Calculated properties

Compound, Space group, System, Functional, Result
In10GaSn, C2, +2.4% biaxial strain in the (001) plane, DFT (LDA), D(E) averaged from about 0.4 eV below to about 0.4 eV above E_F 0.501 states/eV per atom
Al3B4N6P, Imm2, +1% biaxial strain in the (100) plane, DFT (PBE), D(E) averaged from about 0.4 eV below to about 0.4 eV above E_F 0.078 states/eV per atom; ΔE vs. the undeformed cell 2.876 meV atom⁻¹; half-trace of the in-plane stress tensor (compression negative) 5.333 GPa